Calculated properties

| crystal | case | theory | shortest bond from adsorbate I to surface Ni [Å] |
|---|---|---|---|
| atomic I adsorbed on Ni-terminated δ-Ni2Si(100) (axes b < a < c) precovered with 22.9 Ni per nm² | supercell area of 1.05 nm² | rev-vdW-DF2 | 2.60 |